DFT results

vdW-DF gives the (001) surface plane of PtGa (space group P213) (9.9 Å thick) a work function of 4.59 eV. r2SCAN+SOC predicts that the (010) surface plane of WMoGe2Si2 (space group Amm2) (4.6 Å thick) has a work function of 4.50 eV. PBE predicts that a thin (111)-oriented layer of In (around 9 Å in thickness) has a work function of 3.84 eV. PBE predicts that the (10-10) surface plane of Ti3CN2 (space group P-3m1) (5.2 Å thick) has a work function of 3.81 eV. PBEsol predicts that the (11-20) surface plane of HfWN2 (space group P-6m2) (8.8 Å thick) has a work function of 4.27 eV. PBE gives the (11-20) surface plane of PtAgCu3 (space group R3m) (5.5 Å thick) a work function of 4.48 eV. optB88-vdW gives a sheet of WMoTe4 (space group Pm) (1 layer) a work function of 4.49 eV. LDA predicts that the (100) surface plane of ZrTiGe2Si2 (space group C2) (4.4 Å thick) has a work function of 4.36 eV.